Formula	Symmetry	System	Functional	Result
trigonal PtZrSe3Te	P3m1, no. 156	-	DFT-LDA	formation energy -0.77 eV/atom
orthorhombic CuZnBi	Cmcm, no. 63	-	r2SCAN+rVV10	cell length a 3.213 Å; lattice parameter c 3.892 Å; calculated density 9.337 g/cm³; mean nearest-neighbor separation 2.637 Å
rutile WO2	-	+1% (100) biaxial strain	HSEsol+SOC	calculated VBM–CBM gap 0.00 eV
RbZnAs	P-6m2	-	GGA-PBEsol	formation energy -0.42 eV/atom
Pb2Cd2S3Te	Cm	+0.8% uniaxial strain along [010]	GGA-PBEsol	strain energy E_s 0.272 meV/atom; uniaxial stress (+ tensile, − compressive) 0.441 GPa
trigonal InGa5Sb5As	P3m1, no. 156	-	GGA-PBEsol	volume 28.5 A^3/atom
monoclinic Sr2Sb2O2S3	C2/m, no. 12	-	GGA-PBEsol	v_t (polycrystal) 2.360 km/s; Debye temperature from elastic constants 282.2 K
tetragonal Ga2SiS	I-42d, no. 122	+2% strain along [100], no Poisson relaxation	r2SCAN-L	calculated VBM–CBM gap 1.45 eV